{"compound": "MnCoS₃", "space_group": "P2₁/m, No. 11", "system": "(100) surface plane, 11.3 Å film", "method": "HSE06", "remark": "doubtful", "workfunction [eV]": 5.79}
{"compound": "CuRh₂Nb", "space_group": "P4/mmm, No. 123", "method": "r2SCAN", "mean density of states in a window of roughly ±0.4 eV centred on E_F [states/eV per atom]": 0.300}